DFT results

PBEsol ΔSCF on r²SCAN+rVV10 geometries gives a surface Ti atom (bonded to H and 8 Si, and to C of the adsorbate; level with the adsorbate-free surface's top heavy atom) beside intact adsorbed Ta(NtBu)(NEt2)3 on TiSi2(001) (Strukturbericht C54, clean surface) (at a coverage of 0.64/nm²) (remark: its lab check passed, but had no case like this; the thin slab distorts; the surface is metastable, as it has a lower form; partly dissociated, with a bond stretched by over 18%; at best metastable, as a reacted form is lower; a bond of the surface opens) a binding energy offset of the titanium 2p3/2 photoemission peak from the substrate's own peak of 0.36 eV. HSE06 ΔSCF on r²SCAN+rVV10 geometries predicts that a Ti atom (in C3H8O2Ti; bonded to 2 O, and to 2 O of the surface) of the adsorbed product of the step (O)2Ti(OiPr)2* + H2O → (O)2Ti(OH)(OiPr)* + iPrOH (earlier: Ti(OiPr)4 binds at O-H and loses OiPr as iPrOH, then the grafted group loses OiPr as iPrOH to another O-H) on TiO2(001) (anatase, hydroxylated, terminal OH at 4.7 nm⁻²) (at a coverage of 0.78/nm²) (remark: not checked against measurements; the real surface's full reconstruction is left out; the product may have lower forms; less sure for a transition metal in a compound) has a core-level Ti 2p3/2 binding-energy shift (relative to Ti bonded to 4 O in gaseous Ti(OiPr)4) of 0.48 eV.